We ran r²SCANh on lead phosphate (Pb3(PO4)2) [P3] and found that its net spin moment is 0.00 μB per atom.

When BaNbO4Rb [P21/c] is calculated with HSE06, the theoretical bandgap is 5.93 eV.

We ran HSE06 on BaSc2Se4 [P2/m] and found that its theoretical bandgap is 1.55 eV.

When O6TiV2 [I4/mmm] is calculated with r²SCAN+U, the volumetric mass density is 5.07 g cm⁻³ and the energy relative to competing phases is 303 meV atom⁻¹.

We ran r²SCAN+rVV10 on NiSe5Y2Zn [Cmc21] and found that its cell volume per atom is 22.2 A^3/atom.

In experiments on FeAsTe (P21/c), the density is 7.98 g/cm³ (arsenopyrite type, 298 K, X-ray density). When FeAsTe [P21/c] is calculated with PBEsol, the volumetric mass density is 8.23 g cm⁻³ and the energy relative to competing phases is -39 meV atom⁻¹.

When SbBr [P21/m] is calculated with r²SCAN+rVV10, the net spin moment is 0.00 μB per atom.

We ran HSE06 on Li2Se [I41md] and found that its theoretical smallest valence-to-conduction band separation at the same k-point is 2.65 eV and its theoretical E_gap with SO coupling is 2.56 eV.

When GaMn4NbV2 [I4/mmm] is calculated with r2SCAN, the net spin moment is 0.52 μB per atom.

We ran r2SCAN on CGaNb3 [Cmcm] and found that its modulus of elasticity in shear is 99 GPa and its elastic modulus is 256 GPa.

We ran r2SCAN on magnesium silicon phosphide (MgSiP2) [P21/c] and found that its net spin moment is 0.00 μB per atom.

When YScZrO5 [P21/c] is calculated with r2SCAN, the cell volume per atom is 12.7 A^3/atom.

When Au3LaNi2Sb4 [R-3m] is calculated with r²SCAN+rVV10, the cell volume per atom is 21.2 A^3/atom.

We ran r²SCAN+rVV10 on CoS4ScV [P4122] and found that its heat of formation is -1.35 eV/atom.

When O6SiSn2 [Pnnm] is calculated with r²SCAN+rVV10, the volumetric mass density is 6.34 g cm⁻³ and the cohesive energy E_c is 5.38 eV/atom.

We ran r2SCAN on AsCoMn [F-43m] and found that its heat of formation is -0.25 eV/atom.